Crystal & Case & Method & Remark & Energy difference ΔE with respect to the AbA BaB stacking order [meV per unit cell] & Interlayer spacing d (between the facing atomic planes) [Å] \\
\hline
bilayer of H-WSTe (Te-W-S from the bottom) on H-WSTe (S-W-Te from the bottom) midway between AbA BaB and AbA CbC stacking & stacking listed bottom to top, anions in uppercase & r²SCAN+rVV10 & not checked against measurements & 34.69 & 3.848 \\
bilayer of H-MoSeTe (Se-Mo-Te from the bottom) on H-MoSeTe (Te-Mo-Se from the bottom) with its upper layer shifted 1/6 of the cell's long diagonal from AbA AcA stacking & sites lettered from the bottom, anions in capitals, AbA BaB is at 1/3 & r²SCAN+rVV10 & not checked against measurements & 50.30 & 3.544 \\